Simulation summary

With r2SCAN on HSE06 geometries, we obtain for the Nᵢ-Zr_Al associate in AlN (charge -1, spin 1/2, about C1 symmetry, nucleus: N with 2 Al at 1.78 to 1.89 Å and 1 Zr at 2.04 Å, part of the defect and with the most spin) (remark: this charge is never the stable one) a ¹⁴N nuclear quadrupole coupling constant of 3.28 MHz and a spin density integrated over the atom's Voronoi cell of 0.411 electrons.